Compound  Space group  Functional  Mean electron effective mass [electron masses]
Cd2GeTe4  I-4, #82  SCAN  0.10